DFT results

| Formula | Case | Theory | Remark | Core-level Cu 2p3/2 binding energy (from the Fermi level, calibrated to one measured line) [eV] | Core-level Cu 2p3/2 binding-energy shift (relative to the substrate's own line) [eV] |
|---|---|---|---|---|---|
| bare Cu(111) | surface Cu atom (bonded to 9 Cu, and to Ge of the adsorbate; level with the adsorbate-free surface's top heavy atom) beside intact adsorbed GeCl2, coverage 1.14 per nm² | RPBE ΔSCF on r2SCAN+rVV10 geometries | its lab check passed, but had no case like this; at best metastable, as a reacted form is lower | 933.04 | 0.23 |